Calculated properties

La2Co2GeSi (#99) was studied in N12, where its ΔEf equals -0.79 eV per atom.
Within SevenNet-0 (machine-learned potential), CsAgTe (#194) is found to have a ΔEf of -0.72 eV per atom.
Within LDA, Na2TlTaSe4 (#121) is found to have a ΔEf of -0.79 eV per atom.
Within HSE06+D3(BJ), InPS3 (Cmc21) is found to have a ΔEf of -0.44 eV per atom.
Within r2SCAN, PdCuAl2 (#123) is found to have a ΔEf of -0.57 eV per atom.
Within HSE06+D3(BJ), Pt3TeS2Se3 (#8) is found to have a ΔEf of -0.47 eV per atom.
YPdGa2 (R-3m) was studied in MACE-MPA-0 (machine-learned potential), where its ΔEf equals -0.73 eV per atom.
Within HSE06, In2Ga3BP6 (#25) (remark: doubtful: it includes the strain energy of another functional's geometry) is found to have a ΔEf of -0.26 eV per atom.
Ti2RuAgAl2 (#187) was studied in SCAN+rVV10, where its ΔEf equals -0.48 eV per atom.
Within MACE-MPA-0 (machine-learned potential), MoNb2N3 (#194) is found to have a ΔEf of -0.76 eV per atom.
Within SOGGA11, Li5BiF8 (C2/m) (remark: doubtful: it includes the strain energy of another functional's geometry) is found to have a ΔEf of -2.52 eV per atom.
As3SbSe2Te4 (#160) was studied in SevenNet-l3i5+D3(BJ) (machine-learned potential), where its ΔEf equals -0.07 eV per atom.
Within SevenNet-0 (machine-learned potential), NaLuBi2O6 (R3) is found to have a ΔEf of -1.81 eV per atom.
Within PET-OMAD-S (machine-learned potential), RbAlSi (P-6m2) is found to have a ΔEf of 0.02 eV per atom.
Within rev-vdW-DF2, NiSbSe (#31) is found to have a ΔEf of -0.32 eV per atom.
CoAg5 (#65) was studied in vdW-DF-cx (remark: not the ground state; doubtful: it includes the strain energy of another functional's geometry), where its ΔEf equals 0.27 eV per atom.
Sc2Si (#63) was studied in HSE06 (remark: doubtful: it includes the strain energy of another functional's geometry), where its ΔEf equals -0.68 eV per atom.
SrAl2O4 (#5) was studied in AM05, where its ΔEf equals -3.00 eV per atom. Experimentally, SrAl2O4 (P21) has a formation enthalpy of -2340.5 kJ/mol (298 K).
Within LDA, TiNi2Al9 (#2) is found to have a ΔEf of -0.24 eV per atom.
Mo2NiRh (#65) was studied in r2SCAN, where its ΔEf equals -0.04 eV per atom.
Sc2N (#164) was studied in r²SCAN+rVV10, where its ΔEf equals -1.46 eV per atom.
RbLiTe (#129) was studied in PBEsol, where its ΔEf equals -1.06 eV per atom.
ordered Si0.5Ge0.375Sn0.125 (#6) was studied in PET-OMAD-S (machine-learned potential), where its ΔEf equals 0.06 eV per atom.
Within r²SCAN+D3(BJ), Sc2Al2GeO8 (#12) (remark: doubtful: it includes the strain energy of another functional's geometry) is found to have a ΔEf of -3.09 eV per atom.
orthorhombic LaGaO3 was studied in r2SCAN, where its ΔEf equals -2.97 eV per atom.
Within PBEsol, CaRu2Ge2 (#139) is found to have a ΔEf of -0.51 eV per atom.
Within mBEEF, IrIn6 (#123) (remark: doubtful: it includes the strain energy of another functional's geometry) is found to have a ΔEf of -0.06 eV per atom.
Within r²SCAN+D3(BJ), KLiS (#187) is found to have a ΔEf of -1.43 eV per atom.
Within PBEsol, Ti3Ge5As (#5) is found to have a ΔEf of -0.55 eV per atom.
Sr2ZnBi2 (Cmc21) was studied in SOGGA11, where its ΔEf equals -0.79 eV per atom.
Pt4Au (#87) was studied in HSE06 (remark: doubtful: it relaxed to a cell whose proportions differ from the given one's by over 8%), where its ΔEf equals 0.02 eV per atom.
TaPdGe (#187) was studied in r2SCAN, where its ΔEf equals -0.29 eV per atom.